Calculated properties

compound & space group & system & theory & DOS within ~0.2 eV of E_F [states/eV per atom] & strain energy per atom [meV atom⁻¹] & ⟨σ_∥⟩ (tension positive) [GPa] \\
\hline
T-lanthanum copper oxide & No. 139 & +1.2% biaxial strain in the (110) plane & GGA-PBE & 0.173 & 2.750 & 2.619 \\